First-principles data

| Compound | Space group | experiment | Functional | Result |
|---|---|---|---|---|
| cubic Ag₃TaTe₄ | P-43m | - | DFT-r2SCAN | density 6.29 g/cm³; decomposition energy (negative if stable) -51 meV atom⁻¹; E_coh 3.48 eV/atom |
| trigonal La₂O₂Te | P-3m1 | - | DFT-r2SCAN | density 6.41 g/cm³; E_coh 6.35 eV/atom |
| CaICl | P3m1 | - | DFT-r2SCAN | density 3.17 g/cm³; decomposition energy (negative if stable) 31 meV atom⁻¹; E_coh 3.82 eV/atom |
| monoclinic Sb₅Te₄ | C2/m | - | DFT-PBEsol | density 6.70 g/cm³; total DOS at the Fermi energy 0.27 per eV per atom |
| rhombohedral Cl₃In₂S | R-3m | - | r2SCAN+rVV10 | density 3.91 g/cm³; decomposition energy (negative if stable) 111 meV atom⁻¹; E_coh 3.15 eV/atom |
| tetradymite-type Bi₂SeTe₂ | R-3m | density = 7.5 g/cm³ (kawazulite) | r2SCAN+rVV10 | density 7.56 g/cm³; decomposition energy (negative if stable) -12 meV atom⁻¹; E_coh 2.91 eV/atom |
| CrVO4-type GaO₄P | Cmcm | GaO4P (trigonal, P3121): density = 3.567 g/cm³ | DFT-r2SCAN | density 4.43 g/cm³; decomposition energy (negative if stable) 29 meV atom⁻¹; E_coh 5.21 eV/atom |
| tetragonal Al₂GaIr₄Mg | P4/mmm | - | DFT-r2SCAN | density 13.81 g/cm³; decomposition energy (negative if stable) 16 meV atom⁻¹; total DOS at the Fermi energy 0.13 per eV per atom |